1. hexagonal aluminum nitride (P6$_{3}$mc, no. 186), decohesion at a (10$\bar{1}$0) layer of indium atoms substituting for aluminum, B4 structure, planar density of indium atoms 1.62/nm², equivalent to 1 in 4 primitive cells of the plane, zero net cell charge, atomic layers 1.79 Å apart at the cleavage plane, each half ending in Al and N: r2SCAN meta-GGA cleavage stress σ at an opening of 0.25 Å (unrelaxed) 37.1 GPa, cleavage stress σ at an opening of 0.45 Å (unrelaxed) 43.2 GPa, cleavage stress σ at an opening of 0.65 Å (unrelaxed) 40.8 GPa, cleavage stress σ at an opening of 0.9 Å (unrelaxed) 33.6 GPa, cleavage stress σ at an opening of 1.4 Å (unrelaxed) 18.7 GPa, cleavage stress σ at an opening of 2.2 Å (unrelaxed) 5.93 GPa
2. zinc-blende SiGe (F-43m), P on Ge's site next to interstitial H, an ordered alloy, charge 0, C3v symmetry, local vibrational mode: the highest of 4, mainly a stretch of Si-H: PBEsol at r2SCAN's lattice harmonic vibrational frequency (64-site supercell, single k-point) 1646 cm^-1
3. isolated neutral F–Rh atom pair, lowest state identified, atoms colliding head-on, vs. initial relative kinetic energy: scalar-relativistic CCSD(T) (remark: not checked against measurements) distance of closest approach at 1000 eV 0.4648 Å, distance of closest approach at 3000 eV 0.3035 Å
4. gaseous S3, name: trisulfur: CCSD(T)//ωB97X-D3(BJ) (remark: spin-contaminated) ionisation energy (vertical) 9.73 eV, adiabatic electron affinity (AEA) 2.44 eV
5. amorphous Al$_{2}$O$_{3}$ surface with an OH density of 7.2 nm⁻², reaction O-H* + Hf(MeCp)2Me2 → O-Hf(MeCp)Me2* + MeCpH (Hf(MeCp)2Me2 = dimethylbis(methylcyclopentadienyl)hafnium), 2.22 nm² surface unit cell, gas-phase pressure of 10 Pa: transition-state theory on ωB97M-V//r2SCAN+rVV10 (remark: r2SCAN+rVV10 missed its lab check on sticking probabilities; includes a surface proton's move; one patch of a glass that a learned potential made; the slab has a lower form; with estimated vibrations) log10(net TOF / s⁻¹) at 150 °C, without competing reactions -2.0, log10(net TOF / s⁻¹) at 250 °C, without competing reactions -2.2, log10(net TOF / s⁻¹) at 350 °C, without competing reactions -2.4, log10(net TOF / s⁻¹) at 450 °C, without competing reactions -2.5
6. bixbyite indium oxide, defect pair of substitutional Al on the In site and substitutional C on the O site (Al$_\text{In}$–C$_\text{O}$), defect charge +2, In site with CN = 6, host d(In–O) = 2.13–2.23 Å: r2SCAN meta-GGA QTAIM charge of a single O atom 4.0 Å away from the defect centre -1.29 e
7. free-standing ZrO$_{2}$ slab (parent phase: tetragonal P42/nmc, orientation: (112), cation layers: 8), hkl in the 3.6 × 3.6 × 5.2 Å cell setting, NH-for-O substitution at 1 per 37 Å² on each face: r2SCAN+rVV10 (remark: not checked against measurements; it may have no barrier to the lower form; sensitive to the arrangement of H; only metastable; the k-mesh can miss a band edge) ionisation potential averaged over the two faces 5.65 eV, E$_{vac}$ − E$_{CBM}$ averaged over both faces 2.36 eV, calculated band gap (counting any surface states) 3.3 eV
8. O-deficient, Al-doped monoclinic HfO$_{2}$ (P21/c), 18.8% of cation sites holding Al and 4.69% of O sites empty for charge neutrality, 0 GPa, Hf$_{26}$Al$_{6}$O$_{61}$ quasirandom supercell, single configuration: r2SCAN+rVV10 (remark: not checked against measurements) bulk modulus K (VRH) 191 GPa, Hill average of the shear modulus, μ$_{H}$ 86 GPa
9. clean W(110), reaction [C2H5O]* + Hf(NEtMe)4 → NEtMe* + [C2H5O]Hf(NEtMe)3 (Hf(NEtMe)4 = tetrakis(ethylmethylamido)hafnium) at a full inhibitor layer of ethanol (bound by EtOH → C2H5O* + ½ H2; 6.7 per nm²), surface cell area 1.48 nm²: rev-vdW-DF2//r2SCAN+rVV10 (remark: not checked against measurements; a structure isn't fully relaxed; an inhibitor lifts off the surface, over an unknown barrier; from a constrained structure, not a true saddle) apparent activation energy relative to the separated reactants 4.41 eV, activation energy E$_{a}$ referenced to the adsorbed state 5.07 eV
10. gaseous PBr: PBE0-D3(BJ) permanent dipole moment 0.28 D, E$_{HOMO}$ -6.84 eV, calculated HOMO-LUMO energy gap 3.91 eV, zero-point energy (ZPE) 2.6 kJ mol⁻¹, molar entropy under standard conditions of pressure, 298 K 248 J/(mol K), harmonic frequency of the mode with the highest IR intensity 441 cm^-1
11. hexagonal Hf5 Si3 (P6$_{3}$/mcm, no. 193), after r2SCAN structural relaxation: HSE06 hybrid DFT (ρ₀λ)_a, constant mean free path 31.5 ×10⁻¹⁶ Ω m², ρ₀λ product along c (constant mean free path approximation) 17.4 ×10⁻¹⁶ Ω m², ρλ product (constant mean free path, from the direction-averaged conductivity) 24.8 ×10⁻¹⁶ Ω m²
12. aluminum at the Σ5 (001) twist grain boundary in face-centered cubic copper, 0.64 nm² per solute atom: DFT (PBEsol) (remark: the same calculation in r2SCAN missed its lab check) segregation energy at the most stable site, relative to a substitutional site in bulk Cu (negative = favorable segregation) -0.13 eV
13. C2* decomposition to 2 C* over ruthenium (0001): optB88-vdW//rev-vdW-DF2 (remark: the same calculation in rev-vdW-DF2 missed its lab check) transition-state energy relative to the adsorbed reactant 1.16 eV
14. reaction RuCl* → Ru* + Cl* on Al-terminated RuAl(100) precovered with 5.6 CH3 per nm², supercell area of 1.07 nm²: rev-vdW-DF2 (remark: this method puts whole depositions too far uphill) ΔE$_{rxn}$ (species adsorbed separately) -0.21 eV
15. beta-Si3N4 (P63/m), As on N's site, in its lowest form at each charge: HSE06 hybrid DFT (remark: its two charges lie on unlike sites or axes; not checked against measurements) transition level ε(2+/0) measured from the VBM 1.65 eV, pressure coefficient of the (+2/0) transition level relative to the valence band maximum -8 meV/GPa, pressure coefficient of E$_{C}$ − ε(+2/0) 22 meV/GPa
16. the reaction CHCHC(CHC)CHCH* + O* → CHCHC(CHC)CHC* + OH* on Ni(111): RPBE//rev-vdW-DF2 (remark: not checked against measurements) ΔE$_{rxn}$ (species adsorbed separately) 0.20 eV
17. HfO$_{2}$:Ti (Pca2₁, Ti on 6.25% of cation sites), σ = 0, one Hf$_{30}$Ti$_{2}$O$_{64}$ SQS supercell, coherent polarization reversal with polar/spacer layer exchange: DFT-LDA (remark: the same calculation in r2SCAN+rVV10 missed its lab check; real films switch at far lower fields) intrinsic coercive field from max. dE/dP along the path, forward switching 18.2 MV/cm, intrinsic switching field from the maximum slope of the energy path, backward 18.2 MV/cm
18. gas-phase dissociative electron attachment e⁻ + HNMe2 → CH2NHMe + H⁻, parent molecule: dimethylamine: r2SCAN-D4//ωB97X-D3(BJ) (remark: not checked against measurements) thermodynamic threshold (T = 0 K) 3.01 eV
19. wurtzite AlN with 8.33% Zn and 8.33% Ti on the cation sublattice, (0001) growth plane, +1% biaxial strain, one quasi-random Al$_{40}$Zn$_{4}$Ti$_{4}$N$_{48}$ simulation cell, free of domain walls: DFT (PBEsol) (remark: not checked against measurements) elastic constant C$_{11}$ 333 GPa, elastic constant C$_{12}$ 129 GPa, elastic constant C$_{13}$ 114 GPa, elastic constant C$_{33}$ 276 GPa, elastic constant C$_{44}$ 104 GPa
20. gas-phase dissociation n-C3F7I⁺ → CF3CF2CFI + F⁺, parent molecule: heptafluoro-1-iodopropane: ωB97M-V//ωB97X-D3(BJ) (remark: not checked against measurements) dissociation energy D_0 12.23 eV
21. beta-gallium oxide (C2/m, no. 12), defect pair of substitutional F on the O site and a vacant Ga site (F$_\text{O}$–Va$_\text{Ga}$), charge -1, spin 1/2, on the Ga site with 4 O at a mean 1.84 Å and the O site with 3 Ga at a mean 1.91 Å, about Cs symmetry, nucleus: Ga with 6 O at 1.91 to 2.09 Å, 1.97 Å from the atom with the most spin, mean of 2 alike: HSE06 hybrid DFT ⁶⁹Ga quadrupole coupling constant 11.7 MHz, asymmetry parameter η 0.13, N↑ − N↓ in the atom's Voronoi cell -0.007 electrons, s-orbital spin population in the atom's PAW sphere -0.005 electrons, p contribution to the site's PAW-sphere spin magnetisation -0.008 electrons, d contribution to the site's PAW-sphere spin magnetisation 0.001 electrons
22. an O vacancy in amorphous InGaZnO4, 168-atom sample no. 6, Fermi level at the conduction band minimum, against ½O2: DD-PBE0 (remark: a learned potential made the glass; not checked against measurements) formation plus migration energy for long-range diffusion, from the lowest-energy site, charge state +2 4.48 eV
23. isolated neutral Fe–Re atom pair, spin treatment: unrestricted, state: lowest found: scalar-relativistic MP2 (remark: less sure, as one determinant describes the pair poorly; unlike r2SCAN's) N↑ − N↓ at 1.6 Å separation 1
24. reaction Ni(EtCp)2* + H* → Ni(EtCp)* + EtCpH* on Ni-terminated δ-Ni2Si(100) (axes b < a < c), EtCpH: 1-ethylcyclopentadiene: rev-vdW-DF2 (remark: this method puts whole depositions too far uphill) ΔE$_{rxn}$ (species adsorbed separately) -2.79 eV
25. bare TiN(100) surface relative to an amorphous Si$_{3}$N$_{4}$ surface with NH$_{2}$ and NH densities of 4.3 and 4.3 nm⁻², initial uptake of (1-ethyl-1,4-cyclohexadiene)(ethylbenzene)ruthenium after the inhibitor acetic acid (100 Pa; a full layer wherever it stays), at 10 Pa precursor: transition-state theory on rev-vdW-DF2//r2SCAN+rVV10 (no better than guessing on published processes) (remark: this method missed its lab check on sticking probabilities; first steps on ideal surfaces, not a film's selectivity; one patch of a glass that a learned potential made; the slab has a lower form; this approach missed its lab check on selectivity; uptake on Si3N4 is rough; uptake on TiN(100) may be too low) log₁₀ of the uptake selectivity ratio, TiN(100) over Si$_{3}$N$_{4}$, at 150 °C -38.2, log₁₀ of the uptake selectivity ratio, TiN(100) over Si$_{3}$N$_{4}$, at 250 °C -31.2, log₁₀ of the uptake selectivity ratio, TiN(100) over Si$_{3}$N$_{4}$, at 350 °C -26.5
26. gaseous pyrrolidine: ωB97M-V//ωB97X-D3(BJ) cation energy change on optimisation from the neutral molecule's geometry -1.02 eV
27. hexagonal Au5 K1 (P6/mmm, no. 191), after r2SCAN structural relaxation: DFT (PBEsol) (ρ₀λ)_a, constant mean free path 21.5 ×10⁻¹⁶ Ω m², ρ₀λ product along c (constant mean free path approximation) 12.9 ×10⁻¹⁶ Ω m², ρλ product (constant mean free path, from the direction-averaged conductivity) 17.6 ×10⁻¹⁶ Ω m²
28. In-Zn-O in the amorphous phase (In:Zn at. ratio 2:1), O atom (bonded to 3 In and 1 Zn; 3.54 Å from the defect) at an O vacancy holding one H (charge -1; as H on metal; the missing O was bonded to 3 In and 1 Zn; nearest metals In at 1.8 Å, In at 2.0 Å, Zn at 2.1 Å, In at 3.2 Å and In at 3.4 Å): r2SCAN meta-GGA (remark: such values missed their lab check; a learned potential made the glass; it may ionize in a larger cell; metals trap two of the electrons, and in HSE06 such forms are almost never as stable as charge +1; includes a lasting rearrangement of the glass) nuclear quadrupole coupling constant C_Q of ¹⁷O 3.64 MHz, electric field gradient asymmetry parameter 0.77
29. amorphous In-Ga-Zn oxide (In:Ga:Zn = 1:3:2), O atom (bonded to 1 In, 1 Ga and 2 Zn; 2.87 Å from the defect) at interstitial H (charge +1; as a hydroxyl; nearest metals Zn at 2.4 Å, Zn at 2.5 Å, In at 2.6 Å, Zn at 2.7 Å and Zn at 3.0 Å): r2SCAN meta-GGA (remark: such values missed their lab check; a learned potential made the glass) nuclear quadrupole coupling constant C_Q of ¹⁷O 2.60 MHz, electric field gradient asymmetry parameter 0.89
30. ($\bar{1}$11) facet of monoclinic HfO$_{2}$ bearing 2.3 terminal and 2.3 bridging hydroxyl (OH) groups per square nanometer, reaction OH* + aniline → NHPh* + H2O, 1.31 nm² surface unit cell, gas-phase pressure of 10 Pa: transition-state theory on optB88-vdW//r2SCAN+rVV10 (remark: not checked against measurements; with estimated vibrations) Arrhenius activation energy of the gaseous product's desorption step, 250 °C 0.96 eV, log10 k$_{des}$ (k$_{des}$ in s⁻¹) for the gaseous product at 250 °C 7.4
31. C15 Al$_{2}$La, (110) single crystal, transport along [1$\bar{1}$0], fully diffuse surface scattering (p = 0): r2SCAN + a Boltzmann size-effect model (remark: not checked against measurements; its bulk resistivity comes from a calculation that missed its lab check) ρ$_{film}$ (5 nm, 295 K) 65.0 μΩ cm, ρ$_{film}$ (10 nm, 295 K) 57.9 μΩ cm, ρ$_{film}$ (20 nm, 295 K) 54.5 μΩ cm
32. tetragonal Cu2 In1 La2 (P4/mbm, no. 127), after r2SCAN structural relaxation: HSE06 hybrid DFT (ρ₀λ)_a, constant mean free path 23.3 ×10⁻¹⁶ Ω m², ρ₀λ product along c (constant mean free path approximation) 14.4 ×10⁻¹⁶ Ω m², ρλ product (constant mean free path, from the direction-averaged conductivity) 19.3 ×10⁻¹⁶ Ω m²